Relaxed structures from a DFT study of Zn on Si's site near the interface of amorphous SiO2 on amorphous InGaZnO4

They can include metastable forms and reference structures, such as a clean host or a free molecule. Learned potentials proposed many of the starting structures, and made any amorphous part.

A periodic cell (Ga40In40O300Si69Zn41, charge +2), relaxed in HSE06:
490
Lattice="11 11 0 -11 11 0 0 0 26.3236" pbc="T T T"
O -6.236 10.314 0.034
O 4.756 10.307 0.048
O 7.667 9.962 0.148
Si -1.688 10.08 0.085
Si 9.361 10.09 0.06
O -3.373 9.975 0.224
O -1.211 11.553 0.327
O 9.789 11.552 0.437
O -4.256 12.896 0.431
O 6.719 12.884 0.359
Zn 0.459 5.808 0.548
O 1.575 7.492 0.511
Zn -2.124 13.149 0.52
Zn 8.848 13.141 0.533
O 4.66 14.76 0.542
O 1.596 18.481 0.521
O -6.324 14.746 0.565
Zn 0.463 16.809 0.571
O 2.18 2.485 0.719
Ga 6.296 11.143 0.691
Ga -4.73 11.161 0.732
O 2.168 13.501 0.716
O -8.863 10.426 0.815
O 2.119 10.436 0.803
In -5.577 5.793 0.906
In 5.417 5.792 0.907
O -1.444 6.048 0.971
O -1.44 17.041 0.999
O 6.685 7.442 1.1
O -4.326 7.451 1.108
O -0.958 20.034 1.117
O -0.98 9.08 1.172
In -2.351 7.613 1.827
In -2.343 18.615 1.848
Ga 0.946 8.757 1.869
Ga 0.952 19.739 1.885
Zn 3.011 3.869 1.955
Zn 3.012 14.879 1.954
O -1.926 3.21 2.13
O -1.905 14.215 2.121
O 1.058 4.72 2.154
In -9.099 11.998 2.189
In 1.896 12.014 2.18
O 1.068 15.74 2.186
O -4.973 10.799 2.5
O 6.058 10.794 2.461
O 4.33 5.411 2.658
Zn -6.4 9.402 2.74
Zn 4.612 9.414 2.692
O 4.323 16.419 2.661
Ga -0.298 3.595 2.828
O -8.262 8.474 2.85
O 2.737 8.491 2.813
Ga -0.292 14.616 2.846
O -0.015 7.509 3.048
O -10.254 10.261 3.119
O 0.75 10.284 3.107
O -0.009 18.506 3.082
O -4.983 13.832 3.212
O 5.997 13.835 3.183
O 0.469 2.016 3.338
O 3.504 10.97 3.335
O 0.465 13.027 3.336
O -7.506 10.95 3.375
O -7.855 13.545 3.436
Zn -3.128 13.464 3.35
Zn 7.857 13.471 3.377
O 3.138 13.568 3.448
O -2.842 8.574 3.599
O 8.177 8.568 3.621
Zn 3.675 7.009 3.711
Zn 0.79 5.909 3.824
Zn -3.582 10.325 3.84
Zn 7.408 10.31 3.83
Ga -5.444 15.51 3.779
Ga 5.541 15.504 3.78
Zn 3.674 17.996 3.752
O -3.989 5.602 3.86
O -3.978 16.608 3.886
Zn 0.813 16.918 3.869
In -5.978 12.215 4.026
In 5.025 12.217 4.014
Ga 2.238 9.864 4.123
Ga -8.776 9.849 4.164
O -2.45 11.873 4.219
O 8.545 11.859 4.215
O -5.853 8.234 4.306
O 5.148 8.237 4.25
O -0.646 4.517 4.459
O -0.637 15.521 4.492
In -0.381 0.627 4.652
Zn -4.142 7.403 4.746
In -1.065 8.172 4.717
In -0.374 11.651 4.66
Zn 6.846 7.408 4.794
In -1.051 19.172 4.761
O 2.4 6.142 4.87
O 2.413 17.149 4.939
Ga -8.478 13.209 5.143
Ga 2.539 13.225 5.159
In -2.586 4.939 5.297
O -4.801 10.934 5.295
O 6.171 10.918 5.264
In -2.581 15.944 5.326
O -9.296 11.575 5.42
O 1.715 11.593 5.42
O -6.236 15.591 5.436
O 4.767 15.609 5.452
O 7.27 14.201 5.606
O -8.4 9.025 5.722
O 2.632 9.038 5.67
O -0.489 9.849 5.662
O -3.726 14.213 5.669
O -0.49 20.851 5.716
O -2.447 6.958 5.764
O -2.431 17.955 5.792
O -6.792 12.867 5.907
O 4.231 12.896 5.914
O 0.153 7.003 6.03
Zn -5.884 9.332 6.01
Zn 5.048 9.327 5.967
O 0.166 18.013 6.103
O 1.841 3.569 6.244
Ga 3.137 4.991 6.227
O -0.949 1.877 6.305
Zn -0.162 3.666 6.304
In -3.137 12.262 6.345
In 7.876 12.263 6.322
O -0.962 12.888 6.324
O 1.854 14.568 6.296
Zn -0.161 14.666 6.335
Ga 3.154 16.003 6.283
Ga 1.858 7.539 6.396
Ga 1.866 18.533 6.508
Ga 5.65 14.548 6.732
Ga -5.353 14.581 6.752
O 6.219 7.997 6.98
O -4.754 8.029 7.076
O -1.613 4.788 7.242
In 2.021 10.5 7.243
O 3.032 6.451 7.324
In -9.004 10.497 7.253
O -1.602 15.807 7.296
Ga -1.025 6.623 7.441
Zn -0.948 9.816 7.529
O 4.219 10.193 7.539
O -2.803 10.574 7.502
O 8.163 10.57 7.474
O 2.975 17.4 7.453
Ga -1.017 17.644 7.5
O -6.755 10.195 7.561
Ga -6.511 12.019 7.63
Ga 4.51 12.008 7.643
O 6.135 12.89 7.618
Zn -0.98 20.855 7.596
O -4.906 12.911 7.659
O -4.474 4.897 7.778
O -7.055 14.924 7.839
O -4.487 15.926 7.8
Ga 7.514 8.906 7.894
O 3.973 14.921 7.877
Ga -3.444 8.917 7.982
O 1.483 8.63 8.082
O -1.77 8.131 8.227
O -1.81 19.145 8.239
O 1.555 19.633 8.179
Zn -0.667 1.669 8.31
O -8.267 12.272 8.256
O 2.738 12.293 8.259
Zn -0.709 12.672 8.34
Ga 2.357 3.07 8.408
Zn -5.299 6.656 8.386
Zn 5.678 6.727 8.415
O -10.688 11.006 8.442
O 0.286 11.02 8.394
Ga 2.343 14.081 8.38
O 8.466 13.247 8.534
Ga -3.038 4.043 8.605
O -2.57 13.269 8.569
Ga -3.038 15.079 8.603
O 0.524 3.261 8.727
O 0.347 6.127 8.675
O 0.511 14.272 8.746
O 0.328 17.185 8.797
In 2.262 6.968 9.214
Ga 6.824 12.514 9.45
In 2.27 18 9.391
O -6.648 7.684 9.502
O 4.258 7.746 9.494
Ga -4.248 12.602 9.492
Ga -0.224 4.698 9.65
O 6.819 9.168 9.599
O 5.038 11.744 9.618
O -4.105 9.255 9.696
In -6.231 9.659 9.679
In 4.746 9.684 9.745
O -5.976 11.745 9.708
Zn -6.2 15.185 9.725
Ga -0.234 15.701 9.681
Zn 4.821 15.143 9.751
O -2.064 4.947 9.9
Zn 0.82 9.761 9.889
Zn 0.843 20.627 9.946
O -2.078 15.914 9.966
O 6.576 14.293 10.068
O -4.446 14.372 10.101
O -7.904 14.06 10.202
O 3.07 14.112 10.213
O 3.443 5.601 10.347
O -4.733 6.161 10.426
O 6.235 6.287 10.396
O 2.667 10.14 10.553
O 3.469 16.617 10.573
O -8.141 10.077 10.682
O 10.166 10.288 10.747
In -8.014 12.108 10.727
In 3.043 12.16 10.728
O 1.172 7.894 10.875
O -0.713 10.497 10.898
In 8.249 9.621 10.989
In -2.705 9.952 11.027
O 7.607 11.737 10.963
O -3.48 11.918 11.056
Ga -3.122 16.966 11.13
O 1.366 19.038 11.097
Ga -3.104 5.832 11.187
O 0.531 5.056 11.286
Ga -6.246 6.802 11.27
Ga 4.628 6.843 11.255
O 0.55 16.021 11.331
O -1.209 2.554 11.523
Zn 2.472 4.406 11.491
O -1.137 13.579 11.523
Zn 2.397 15.317 11.56
Ga -0.574 0.841 11.708
O -2.045 18.356 11.654
O 1.19 1.282 11.827
O -2.114 7.263 11.754
In 7.757 13.649 11.927
In -3.155 13.84 11.922
O 4.828 8.62 12.039
Ga -0.315 11.983 11.991
O 1.983 7.713 12.103
O -6.244 8.508 12.099
O 1.435 12.587 12.166
In -0.099 6.877 12.273
In 0.14 17.93 12.332
O 4.058 11.421 12.389
O -3.417 4.653 12.558
O -5.367 13.63 12.585
O -3.469 15.818 12.557
Zn -0.049 3.724 12.694
In -8.313 8.991 12.68
In 2.93 9.568 12.726
Zn -0.265 14.888 12.702
O 4.33 5.731 12.789
O -3.457 9.542 12.939
O -7.403 11.927 12.865
O 5.738 13.516 12.86
O 7.581 9.43 12.959
O 4.521 16.76 13.069
O 2.059 3.673 13.204
O 9.889 10.997 13.346
Si -6 12.333 13.429
O 2.184 17.961 13.413
O -1.078 11.061 13.467
Si 4.937 12.217 13.508
O 2.384 15.27 13.502
Zn -2.479 7.953 13.608
Ga -5.247 9.102 13.597
Ga 5.791 9.129 13.605
Zn -2.439 18.842 13.577
O -0.572 5.429 13.699
O -0.557 8.424 13.677
O -0.782 16.554 13.664
O -0.545 19.387 13.704
O -9.639 10.227 13.821
O -5.07 11.153 13.848
In 5.93 15.359 13.775
In -5.095 16.112 13.831
O 1.379 10.289 13.882
Zn -3.06 11.243 13.932
Zn 7.92 11.191 13.862
In -9.268 12.563 13.87
Si 3.08 16.705 13.92
O 5.988 11.067 13.969
O -2.751 13.162 14.018
O -5.772 13.875 14.049
O 8.216 13.091 14.081
Si -0.197 20.894 14.143
O -0.132 2.492 14.235
Zn 2.899 4.939 14.207
Si -0.141 9.908 14.195
O -0.118 13.692 14.199
In 1.939 13.081 14.262
O 6.642 7.518 14.396
O -4.323 7.682 14.453
O -6.911 9.212 14.546
O 4.109 9.179 14.582
O 3.947 12.826 14.585
Si -1.529 2.504 15.035
Si -1.519 13.585 15.021
Si -1.122 5.412 15.213
Si -1.163 16.485 15.235
O -2.273 6.578 15.371
O -4.582 5.19 15.496
O 3.457 16.702 15.493
O -2.224 17.717 15.529
O -1.812 4.007 15.568
O 3.714 5.699 15.61
Si -3.914 6.621 15.635
O -1.84 15.068 15.585
O -0.653 10.005 15.743
O -8.423 12.726 15.696
O -4.401 16.226 15.679
O -0.682 21.048 15.687
Si -3.863 17.716 15.771
Si -6.914 9.574 16.147
O 0.16 16.666 16.114
O 0.145 5.667 16.163
Si 4.043 9.587 16.177
O -1.349 12.538 16.228
O 1.663 12.842 16.245
O -1.357 1.532 16.308
O -5.632 10.534 16.347
O -3.115 10.736 16.441
O 5.39 10.406 16.471
O 2.745 10.434 16.576
O 7.89 10.706 16.566
O -8.228 10.324 16.686
Si -1.507 10.999 16.683
Si 9.487 10.982 16.712
O 4.382 14.662 16.876
Si 3.642 16.086 16.989
Si 3.74 5.102 17.096
O -4.224 7.229 17.088
O 6.694 7.463 17.106
O -6.646 8.287 17.055
O 4.17 8.294 17.127
Si -8.419 11.908 17.072
O -6.532 14.66 17.059
Si -4.478 11.128 17.279
Si 6.505 11.144 17.326
Si 2.366 11.867 17.277
O 6.231 12.741 17.3
O -4.688 12.727 17.395
O 2.166 15.94 17.641
Si 0.645 16.484 17.637
O 2.208 4.935 17.654
Si 0.69 5.494 17.668
Si -5.624 7.37 17.899
Si 5.291 7.473 17.949
Si 4.897 13.497 17.868
O -9.765 12.065 17.95
O -7.195 12.368 18.048
O 3.718 12.415 18.003
Si -6.013 13.473 17.999
O 4.572 16.977 17.976
O 4.629 6.016 18.114
O -1.124 10.744 18.213
O 10.006 10.719 18.202
O 0.65 6.984 18.297
O 0.583 17.969 18.276
O -0.309 4.523 18.496
O 1.345 11.595 18.504
O -0.347 15.504 18.456
O -4.483 10.478 18.75
O 6.511 10.637 18.858
Si 0.029 0.73 18.962
Si -0.112 11.603 19.158
O -0.847 2.047 19.278
O -5.182 8.011 19.321
O 5.771 8.135 19.349
O -0.846 13.036 19.26
O 5.293 14.132 19.306
O -5.612 14.06 19.452
O 2.65 8.104 19.637
O 2.609 19.062 19.596
Si 1.216 7.365 19.747
Si -0.603 14.545 19.734
Si 1.145 18.376 19.72
Si -0.597 3.557 19.761
Si -5.092 9.536 19.91
Si 5.894 9.642 19.964
O -6.627 9.881 20.304
O -10.442 11.052 20.316
O 4.367 9.985 20.381
O 3.164 3.971 20.456
O 0.209 8.35 20.53
O 3.143 15.081 20.454
O 0.174 19.437 20.452
O 1.411 6 20.572
O 0.045 10.96 20.622
Si 4.721 14.849 20.621
O -1.848 15.077 20.642
O 1.292 17.035 20.595
O 0.698 3.497 20.71
O -1.852 4.078 20.662
O 0.699 14.501 20.674
Si -6.258 14.835 20.703
O 5.29 5.348 20.907
Si -7.653 8.768 20.858
Si 3.356 8.842 20.899
O 5.34 16.33 20.851
Si 1.823 4.55 21.111
Si 1.776 15.592 21.108
O -4.249 9.73 21.258
O 6.752 9.763 21.311
Si 0.669 20.757 21.265
Si 0.599 9.667 21.401
O -6.941 7.595 21.724
O -8.793 9.517 21.724
O 2.19 9.619 21.701
O 4.075 7.669 21.777
O 5.004 13.962 21.938
O -5.999 13.987 22.048
Si -5.965 6.357 22.059
Si 5.042 6.412 22.1
Si -2.163 3.928 22.243
Si -2.137 14.989 22.231
O -4.53 6.951 22.442
O 6.504 6.976 22.444
O 7.567 13.976 22.488
O -3.426 14.076 22.526
O -0.207 20.95 22.586
O 1.966 4.704 22.703
O 1.908 15.72 22.703
O -2.095 7.98 22.819
O -0.088 9.65 22.841
Si -4.172 10.352 22.767
Si 6.754 10.371 22.824
O -4.82 11.829 22.847
O -2.07 19.095 22.821
O 6.049 11.821 22.905
O -2.394 16.458 22.909
O -0.824 3.408 22.979
O -2.479 5.363 22.975
O -2.58 10.559 23.039
Si -4.828 13.423 22.997
Si 6.122 13.419 22.962
O -0.809 14.45 22.974
O 8.322 10.645 23.147
Si -3.141 6.833 23.206
Si -3.086 17.904 23.184
O 4.38 16.508 23.299
O 4.404 5.57 23.359
Si -1.546 9.389 23.421
Si 9.464 9.537 23.367
Si 2.956 5.05 23.911
O -4.834 9.387 23.855
O 6.088 9.368 23.872
Si 2.932 16.042 23.89
Si -0.419 3.447 24.547
O -5.17 13.85 24.525
O 5.794 13.925 24.473
Si -0.416 14.467 24.545
O 2.386 6.327 24.744
O 2.404 17.333 24.729
O 0.75 2.369 24.817
O 2.997 3.685 24.799
O -3.405 6.879 24.813
O 0.735 13.37 24.818
O 2.976 14.679 24.778
O -3.339 17.916 24.798
O -1.213 20.48 24.943
O -1.39 9.322 25.014
O -0.105 4.938 25.143
O -8.149 9.078 25.072
O 2.85 9.078 25.072
O -8.019 11.909 25.11
O 2.979 11.914 25.113
O -0.092 15.948 25.162
O -1.855 3.177 25.289
O -1.86 14.204 25.279
Si 2.257 2.36 25.422
Si 2.244 13.36 25.418
In -2.285 5.253 25.633
In -4.776 8.441 25.621
In 6.228 8.419 25.621
In -2.275 16.276 25.644
Si 2.777 7.572 25.705
Si 2.787 18.57 25.703
Si -7.833 10.471 25.885
Si 3.163 10.471 25.884
Si -5.021 14.206 26.091
Si 5.956 14.214 26.055
O -6.658 7.281 26.174
O 4.33 7.277 26.185
O -4.106 4.537 26.316
O -4.105 15.553 26.306

A periodic cell (Ga40In40O300Si69Zn41, charge +1, net moment 1 μB), relaxed in HSE06:
490
Lattice="11 11 0 -11 11 0 0 0 26.3236" pbc="T T T"
O -6.241 10.318 0.025
O 4.747 10.323 0.05
Si -1.685 10.091 0.082
Si 9.331 10.091 0.076
O -3.375 9.976 0.178
O 7.637 9.971 0.16
O -1.236 11.563 0.383
O 9.763 11.556 0.432
O -4.275 12.901 0.423
O 6.711 12.899 0.409
O 1.563 7.498 0.526
O 1.571 18.49 0.516
Zn 0.439 5.814 0.574
Zn -2.149 13.161 0.569
Zn 8.837 13.152 0.583
O -6.346 14.759 0.567
O 4.644 14.767 0.579
Zn 0.445 16.812 0.578
O 2.172 2.492 0.724
Ga -4.724 11.161 0.718
Ga 6.281 11.155 0.714
O 2.16 13.503 0.725
O -8.869 10.437 0.812
O 2.114 10.444 0.816
In -5.598 5.81 0.919
In 5.402 5.802 0.908
O -1.468 6.06 0.985
O -1.458 17.047 1.004
O -4.352 7.473 1.119
O 6.662 7.456 1.115
O -0.986 20.042 1.137
O -0.996 9.07 1.163
In -2.375 7.621 1.851
Ga 0.941 8.754 1.891
In -2.365 18.613 1.866
Ga 0.944 19.737 1.893
Zn 3.005 3.874 1.963
Zn 3.009 14.882 1.971
O -1.94 3.223 2.173
O 1.053 4.731 2.172
In -9.096 12.004 2.192
In 1.907 12.017 2.196
O -1.924 14.226 2.164
O 1.067 15.742 2.182
O -4.952 10.789 2.482
O 6.06 10.79 2.481
O 4.33 5.415 2.665
Zn -6.384 9.394 2.724
Zn 4.624 9.406 2.723
O 4.33 16.424 2.679
O -8.266 8.472 2.839
O 2.736 8.488 2.833
Ga -0.303 3.607 2.854
Ga -0.291 14.617 2.852
O -0.014 7.512 3.069
O -10.25 10.261 3.117
O 0.753 10.276 3.127
O -0.012 18.505 3.082
O -4.988 13.838 3.192
O 6.002 13.839 3.2
O 0.457 2.014 3.322
O -7.49 10.945 3.35
O 3.512 10.965 3.345
O 0.464 13.024 3.328
O -7.861 13.54 3.429
Zn -3.128 13.491 3.435
Zn 7.862 13.482 3.445
O 3.142 13.559 3.455
O -2.835 8.565 3.636
O 8.176 8.566 3.642
Zn 3.679 7.004 3.726
Zn -3.577 10.32 3.841
Ga -5.433 15.514 3.776
Ga 5.552 15.511 3.795
Zn 3.676 18.005 3.756
O -3.984 5.613 3.916
Zn 0.799 5.916 3.854
Zn 7.412 10.309 3.86
O -3.97 16.617 3.899
Zn 0.819 16.923 3.877
In -5.966 12.212 4.01
In 5.039 12.212 4.029
Ga 2.249 9.863 4.143
Ga -8.76 9.853 4.153
O 8.553 11.849 4.246
O -2.435 11.858 4.233
O -5.848 8.232 4.281
O 5.148 8.227 4.268
O -0.64 4.534 4.481
O -0.621 15.533 4.488
In -0.363 0.624 4.651
In -1.047 8.181 4.747
In -0.356 11.641 4.659
Zn -4.144 7.407 4.829
Zn 6.848 7.405 4.83
In -1.039 19.18 4.768
O 2.412 6.149 4.897
O 2.424 17.143 4.937
Ga -8.455 13.21 5.149
Ga 2.564 13.224 5.175
O -4.806 10.923 5.275
O 6.161 10.899 5.278
In -2.566 15.954 5.34
In -2.585 4.942 5.351
O -9.267 11.569 5.397
O 1.74 11.589 5.422
O -6.225 15.589 5.434
O 4.771 15.584 5.461
O -3.694 14.197 5.61
O 7.288 14.176 5.615
O -8.379 9.023 5.708
O 2.642 9.044 5.7
O -0.472 9.857 5.701
O -0.457 20.851 5.724
O -2.403 6.96 5.807
O -2.409 17.963 5.808
O -6.763 12.876 5.894
O 4.252 12.887 5.932
Zn -5.906 9.335 5.975
Zn 5.061 9.319 5.989
O 0.185 7.031 6.069
O 0.19 18.02 6.096
O 1.865 3.574 6.235
Ga 3.156 4.987 6.243
O -0.895 1.882 6.293
Zn -0.13 3.676 6.314
In -3.092 12.261 6.345
O -0.911 12.889 6.309
O 1.882 14.569 6.293
Zn -0.123 14.674 6.315
Ga 3.167 16 6.287
Ga 1.889 7.542 6.44
In 7.931 12.27 6.363
Ga 1.89 18.535 6.51
Ga -5.338 14.565 6.734
Ga 5.655 14.531 6.752
O -4.747 7.988 6.988
O 6.232 7.968 6.977
In -8.99 10.499 7.241
O -1.57 4.79 7.265
In 2.035 10.508 7.253
O -1.554 15.797 7.271
O 3.041 6.434 7.358
O 3.015 17.408 7.443
Ga -1.001 6.632 7.467
O -6.745 10.177 7.542
O 8.183 10.535 7.455
O -2.82 10.555 7.496
Ga -0.986 17.636 7.496
Zn -0.95 9.845 7.575
O 4.246 10.17 7.581
Ga -6.489 12 7.622
O 6.141 12.85 7.647
O -4.875 12.888 7.608
Zn -0.952 20.845 7.611
O -4.424 4.914 7.716
Ga 4.528 11.982 7.659
O -4.438 15.923 7.735
O -7.024 14.919 7.85
Ga -3.449 8.875 7.924
Ga 7.54 8.872 7.88
O 4.013 14.93 7.901
O -1.761 8.141 8.242
O 1.558 8.645 8.165
O -8.244 12.271 8.215
O -1.779 19.132 8.246
O 1.584 19.634 8.176
Zn -0.619 1.676 8.308
Zn -5.335 6.633 8.347
O 2.779 12.282 8.277
Zn -0.645 12.696 8.324
Ga 2.39 3.052 8.433
Zn 5.713 6.695 8.442
O -10.663 11.007 8.432
O 0.323 11.026 8.413
Ga 2.409 14.071 8.433
O 8.505 13.23 8.461
O -2.527 13.251 8.489
Ga -3.024 4.031 8.606
Ga -3.026 15.055 8.588
O 0.558 3.274 8.728
O 0.358 6.145 8.719
O 0.573 14.272 8.755
O 0.369 17.18 8.777
In 2.299 6.931 9.266
Ga -4.2 12.533 9.416
Ga 6.863 12.479 9.447
In 2.292 18.004 9.394
O -6.622 7.652 9.492
O 4.298 7.697 9.526
O -4.126 9.147 9.637
O 6.855 9.113 9.589
Ga -0.221 4.691 9.662
In -6.23 9.629 9.665
O -5.945 11.718 9.655
O 5.064 11.7 9.72
Ga -0.211 15.701 9.656
In 4.788 9.629 9.773
Zn -6.173 15.144 9.752
Zn 4.895 15.159 9.814
O -2.061 4.932 9.922
Zn 0.917 9.743 9.908
O -2.05 15.933 9.901
O -4.397 14.328 9.997
O 6.667 14.292 9.967
Zn 0.918 20.641 9.963
O -7.869 14.037 10.213
O 3.162 14.104 10.241
O 3.477 5.571 10.411
O -4.789 6.039 10.439
O -4.737 17.228 10.423
O 3.43 16.627 10.582
O -8.115 10.075 10.678
O 2.768 10.163 10.714
O 10.243 10.266 10.751
O -0.7 10.37 10.844
In -7.928 12.099 10.811
In 3.164 12.176 10.839
O 1.238 7.884 10.936
In 8.331 9.568 10.945
O 7.739 11.695 10.879
O -3.386 11.798 10.915
In -2.688 9.789 10.954
Ga -3.076 16.919 11.139
O 1.39 19.022 11.12
Ga -3.151 5.761 11.23
O 0.547 5.054 11.291
Ga -6.256 6.742 11.328
Ga 4.68 6.783 11.333
O 0.531 15.993 11.323
O -1.172 13.539 11.427
O -1.163 2.556 11.49
Zn 2.483 4.367 11.52
Zn 2.375 15.314 11.532
Ga -0.531 0.838 11.701
O -2.161 7.23 11.734
O -2.017 18.324 11.664
O 1.227 1.302 11.834
Ga -0.387 11.923 11.849
In -3.184 13.722 11.828
In 7.805 13.646 11.867
O 4.811 8.626 12.046
O 1.336 12.584 11.968
O -6.261 8.466 12.106
In -0.126 6.867 12.25
O 1.997 7.683 12.192
O 5.747 13.367 12.346
In 0.155 17.902 12.354
O -5.237 13.6 12.533
O -3.338 15.706 12.505
O -3.473 4.595 12.606
Zn -0.35 14.844 12.647
Zn -0.03 3.739 12.711
In -8.314 8.939 12.712
In 2.905 9.544 12.826
O 4.461 5.661 12.864
O 7.601 9.413 12.886
O -3.467 9.506 12.864
O 3.637 11.821 12.948
O -7.362 12.016 12.888
O 4.532 16.663 13.073
O 2.078 3.729 13.253
O 9.903 10.985 13.323
O -1.115 11.056 13.377
O 2.189 17.861 13.409
Si 5.096 12.406 13.493
Si -5.951 12.469 13.485
O 2.415 15.152 13.464
Zn -2.518 7.934 13.604
O -0.582 8.427 13.619
Ga 5.807 9.118 13.581
Ga -5.27 9.164 13.576
Zn -2.446 18.84 13.598
O -0.605 5.438 13.69
Zn 7.921 11.164 13.742
In -5.052 15.514 13.684
O -0.746 16.504 13.662
O -0.543 19.372 13.716
O -9.631 10.207 13.806
O 5.952 11.057 13.765
O -5.082 11.155 13.76
Zn -3.106 11.235 13.793
O 1.318 10.338 13.89
In -9.223 12.62 13.872
In 5.865 15.134 13.871
Si 3.094 16.602 13.911
In 1.946 12.971 13.986
O -2.749 13.129 13.99
O 8.175 13.056 14.042
Si -0.209 9.914 14.145
O -0.106 13.64 14.137
Si -0.187 20.887 14.134
O -0.165 2.475 14.2
Zn 2.997 5.03 14.207
O 6.651 7.663 14.447
O -4.357 7.764 14.477
O -6.948 9.243 14.53
O 4.102 9.174 14.588
O -6.027 13.677 14.605
O 4.85 13.473 14.658
Si -1.565 2.487 14.995
Si -1.499 13.535 14.969
Si -1.188 5.405 15.193
Si -1.197 16.44 15.211
O -2.324 6.588 15.334
O -2.317 17.618 15.442
O -1.878 3.991 15.509
O -4.632 5.232 15.464
O -4.551 16.181 15.481
O 3.418 16.611 15.495
Si -3.973 6.647 15.614
O -1.837 15.005 15.556
O -0.769 9.973 15.678
Si -3.973 17.636 15.664
O -0.679 21.056 15.678
O 3.441 5.83 15.752
O -8.59 12.784 15.768
O 2.121 12.888 15.948
Si -6.948 9.627 16.124
O 0.084 16.683 16.14
O 0.046 5.643 16.19
Si 4.076 9.601 16.176
O -1.283 12.51 16.192
O -1.389 1.533 16.283
O -5.677 10.606 16.318
O 5.371 10.534 16.365
O 7.874 10.692 16.546
O -3.16 10.796 16.49
O 2.752 10.408 16.594
O -8.271 10.357 16.67
Si -1.548 10.99 16.661
Si 9.468 10.982 16.69
O -6.664 8.349 17.038
O 4.385 14.693 17.044
Si 3.602 16.084 17.023
O -4.261 7.241 17.085
O 6.663 7.231 17.108
Si -8.494 11.924 17.102
O -6.658 14.724 17.114
Si 3.57 5.145 17.177
O 4.28 8.362 17.165
Si 2.47 11.92 17.154
Si -4.541 11.197 17.276
Si 6.501 11.155 17.305
O -4.756 12.795 17.396
O 6.287 12.758 17.389
Si 0.595 16.496 17.648
Si 0.556 5.478 17.704
O 2.11 15.94 17.651
O 2.065 4.911 17.793
Si -5.662 7.412 17.882
Si 4.938 13.492 17.944
Si 5.299 7.407 17.971
O -9.807 12.043 18.033
O 3.77 12.381 18.021
Si -6.095 13.516 17.996
O 4.491 17.048 17.982
O -7.25 12.384 18.051
O 4.476 6.045 18.2
O -1.096 10.74 18.177
O 9.956 10.719 18.194
O 1.253 11.884 18.211
O 0.504 6.974 18.328
O 0.553 17.979 18.296
O -0.459 4.512 18.518
O -0.394 15.52 18.48
O -4.566 10.543 18.75
O 6.463 10.559 18.803
Si -0.04 0.71 18.999
Si -0.092 11.682 19.044
O -0.917 2.025 19.329
O -5.22 8.055 19.308
O -0.92 13.05 19.269
O 5.821 8.063 19.365
O 5.321 14.066 19.414
O -5.685 14.06 19.465
O 2.557 8.081 19.619
O 2.583 19.07 19.616
Si 1.129 18.367 19.738
Si -0.672 3.542 19.789
Si 1.108 7.37 19.755
Si -0.653 14.556 19.751
Si -5.141 9.575 19.903
Si 5.871 9.588 19.939
O -6.671 9.906 20.328
O 4.329 9.912 20.322
O -10.535 11.02 20.358
O 3.12 4.048 20.495
O 0.133 8.4 20.523
O 0.261 11.02 20.463
O 3.116 15.03 20.451
O 0.149 19.401 20.497
O 1.291 6.03 20.625
O 1.297 17.017 20.596
O 0.651 3.509 20.704
O -1.911 4.066 20.71
O 0.655 14.497 20.686
Si -6.306 14.842 20.717
Si 4.693 14.83 20.671
O -1.89 15.088 20.67
O 5.313 5.326 20.924
Si -7.678 8.776 20.877
Si 3.309 8.793 20.868
O 5.291 16.325 20.873
Si 1.751 4.581 21.129
Si 1.759 15.568 21.107
O -4.285 9.757 21.249
Si 0.601 9.722 21.342
O 6.703 9.774 21.298
Si 0.632 20.73 21.3
O -6.945 7.612 21.739
O 4.034 7.624 21.738
O -8.823 9.515 21.746
O 2.172 9.569 21.713
O 4.946 13.986 22.023
Si -5.975 6.369 22.075
Si 5.016 6.393 22.097
O -6.059 13.982 22.059
Si -2.196 3.939 22.293
Si -2.186 14.975 22.255
O -4.522 6.94 22.436
O 6.46 6.983 22.471
O -3.472 14.051 22.53
O 7.518 14.016 22.56
O -0.223 20.911 22.635
O 1.893 4.714 22.726
O -0.168 9.817 22.737
O 1.911 15.705 22.702
O -2.096 8.02 22.836
Si -4.242 10.353 22.77
Si 6.724 10.37 22.814
O -2.104 19.073 22.832
O -4.904 11.823 22.867
O 6.033 11.826 22.907
O -0.858 3.401 23.015
O -2.465 5.391 23.017
Si -4.887 13.419 23.004
Si 6.082 13.422 23.012
O -0.855 14.438 22.996
O -2.455 16.436 22.953
O -2.661 10.585 23.075
O 8.298 10.628 23.13
Si -3.139 6.864 23.219
Si -3.13 17.895 23.207
O 4.357 5.558 23.348
O 4.371 16.534 23.328
Si -1.567 9.456 23.402
Si 9.427 9.514 23.384
O -4.902 9.361 23.835
Si 2.91 5.056 23.913
O 6.063 9.372 23.87
Si 2.919 16.05 23.897
O -5.21 13.862 24.531
O 5.752 13.891 24.529
Si -0.44 3.447 24.58
Si -0.441 14.465 24.563
O 2.373 17.344 24.722
O 0.727 2.364 24.838
O 2.966 3.692 24.801
O 2.363 6.34 24.75
O -3.411 6.914 24.826
O 0.722 13.378 24.826
O 2.961 14.696 24.798
O -3.375 17.923 24.821
O -1.326 9.399 24.988
O -1.268 20.46 24.962
O -8.163 9.085 25.07
O 2.833 9.088 25.082
O -8.029 11.918 25.109
O 2.962 11.922 25.118
O -0.117 4.939 25.169
O -0.116 15.953 25.163
O -1.872 3.186 25.333
O -1.873 14.201 25.316
Si 2.24 2.363 25.429
Si 2.231 13.37 25.429
In -2.303 5.268 25.643
In 6.204 8.439 25.632
In -4.806 8.451 25.62
Si 2.759 7.581 25.714
In -2.295 16.28 25.651
Si 2.763 18.577 25.7
Si -7.842 10.478 25.882
Si 3.151 10.482 25.892
Si -5.045 14.213 26.095
Si 5.939 14.218 26.098
O -6.685 7.282 26.175
O 4.313 7.285 26.187
O -4.132 4.555 26.319
O -4.125 15.557 26.309
